Compound & Case & Theory & Principal ¹³C hyperfine coupling constant of smallest magnitude [MHz] & A(¹³C) principal value (second largest in magnitude) [MHz] & ¹³C hyperfine principal value A$_{zz}$ (largest in magnitude) [MHz] & Core contribution to A$_{iso}$(¹³C) [MHz] \\
\hline
4H-silicon carbide & Cr substitutional on Si (Cr$_{Si}$), 4H polytype, charge -1, spin 3/2, on the quasi-cubic site of Si, about Cs symmetry, nucleus: C with 3 Si at 1.82 to 1.85 Å and 1 Cr at 2.03 Å, 2.03 Å from the atom with the most spin & HSE06 & -7.27 & -11.4 & -11.6 & 1.07 \\
cubic diamond (carbon) & Cl on a lattice site (Cl$_{C}$), charge -2, spin 1/2, about Cs symmetry, nucleus: C with 4 C at 1.48 to 1.56 Å, 1.48 Å from the atom with the most spin, mean of 2 alike & HSE06 & -21.1 & -23.1 & -24.0 & 3.08 \\